{"formula": "MnCoAlB2", "sg": "No. 38", "case": "(010) face, 8.7 Å film", "xc": "HSEsol", "density of states within about 0.2 eV of the Fermi energy [states/eV per atom]": 0.261}